Calculated properties

| Compound | Symmetry | System | Functional | Remark | Calculated energy band gap [eV] |
|---|---|---|---|---|---|
| YGaAs2 | P-4m2 | - | PBEsol | - | 0.00 |
| CdMgSn | P4/nmm | - | TASK | - | 0.00 |
| PbSn4SeTe4 | I4mm | +3% biaxial strain in the (100) plane | LAK | doubtful: the gap is so narrow that the bands may be crossed or inverted | 0.09 |
| BaMgAg2Ga | Imm2 | - | HSE06 | doubtful: it relaxed to a cell whose proportions differ from the given one's by over 8% | 0.00 |
| BeZn2STe2 | P6_3mc | - | HSE06 | - | 1.51 |
| CaPtLi2 | P4/mmm | - | r2SCAN | - | 0.00 |
| Rb3TeH | Pm-3m | on the lattice of K3TeH | LDA | - | 2.52 |
| Na2AgCl3 | Immm | -1% biaxial strain in the (001) plane | HSE06 | - | 3.94 |